First-principles data

Calculations on Ba2SrFe2SnO9 (#164) with DFT-r2SCAN yield a net magnetic moment μ of 0.5 μB/atom.

Calculations on the MgZr2 (10-11) surface (#12) (t_film = 10.9 Å) with DFT (LDA) (remark: doubtful: it includes the strain energy of another functional's geometry) yield an E_surf of 1.4 J/m².

With DFT (LDA), we obtain for Ca2BiS (#166) a density of states within about 0.4 eV of the Fermi energy of 0.290 states/eV per atom.

Calculations on a germanium-for-zinc substitution in wurtz-stannite copper zinc silicon sulfide (substituted fraction x = 1/4) with DD-RSH-CAM yield a calculated largest gap near E_F of 2.871 eV and a calculated HOMO-LUMO energy gap ΔE_HL of 2.871 eV. Experimentally, undoped Cu2ZnSiS4 (orthorhombic, wurtzite-derived, Pmn21) has a band gap of 2.94 eV.

With DFT-r2SCAN, we obtain for the Co2GaGe2 (0001) surface (#164) (t_film = 14.1 Å) an average nearest-neighbor distance of 2.381 Å, a slab thickness between the outermost nuclei of 12.71 Å and a closest atom–atom distance of 2.335 Å.

With vdW-DF-cx, we obtain for SrTl2O2 (R-3m) (remark: doubtful) a reciprocal of the direction-averaged inverse hole effective mass of 0.465 mₑ.

Calculations on a neutral Ga vacancy in TiPt2Ga (Pmmn) (32-atom cell) with DFT-r2SCAN yield a density of states within about 0.4 eV of the Fermi energy of 0.491 states/eV per atom.

With DFT-r2SCAN, we obtain for a silver-for-magnesium substitution in MgTa3B8 (#191) (substituted fraction x = 1/4) (remark: doubtful) a substitutional energy of 2.7 eV.

With r2SCAN+D3(BJ), we obtain for a neutral vacancy on the barium sublattice (next to 8 Ba, 5 Ga and 2 Ge) in Ba4Ga3Ge (#25) (32-site supercell) a density of states within about 0.4 eV of the Fermi energy of 0.776 states/eV per atom.

Calculations on a slab model of the (11-20) surface of CaLa2P (approximately 8 Å thick, indexed in the unit cell of the ordered structure) with DFT-PBEsol yield a cell parameter a of 6.951 Å, a cell length b of 10.37 Å, an average nearest-neighbor distance of 3.012 Å and a thickness between the outermost atoms of 6.099 Å.

Calculations on a sheet of Mo2SSe3 (Pmc21) (1 layer) with HSE06+D3 yield a calculated lowest direct bandgap of 2.097 eV.

Calculations on a neutral H interstitial in WSTe (P-6m2) (24-atom cell, from the pure elements) with rVV10 yield a formation energy of 0.4 eV.